Calculated properties

Within DFT-r2SCAN, LaBaSi$_4$N$_7$ (No. 186) (for T = 300 K) is found to have a κ$_{ph}$ ∥ a of 3.2 W/m-K, a b-axis lattice thermal conductivity of 3.2 W/m-K and a κ$_{lat}$ (c axis) of 4.2 W/m-K.
Within DFT-r2SCAN, the hafnium ruthenium antimonide Hf$_2$Ru$_3$Sb$_2$ (No. 160) (for T = 600 K) is found to have a lattice thermal conductivity κ$_L$ of 5.0 W/m-K, a κ$_{lat}$ without phonon-isotope scattering of 5.1 W/m-K, a lattice thermal conductivity at a grain size of 100 nm of 3.8 W/m-K, a lattice component of thermal diffusivity of 2.2 mm²/s, a constant-volume volumetric heat capacity ρc_v of 2.26 MJ/(m³ K) and a heat-capacity-weighted anharmonic phonon linewidth as a percentage of frequency of 1.0.
Within DFT-r2SCAN, La2SiO4Se (Pbcm) (at 600 K) is found to have a κ$_{ph}$ ∥ a of 1.1 W/m-K, a b-axis lattice thermal conductivity of 1.5 W/m-K and a κ$_{lat}$ (c axis) of 1.3 W/m-K.
Within DFT-r2SCAN, gamma-trilithium vanadate (for T = 600 K) is found to have a κ$_{ph}$ ∥ a of 4.7 W/m-K, a b-axis lattice thermal conductivity of 6.3 W/m-K and a κ$_{lat}$ (c axis) of 5.9 W/m-K.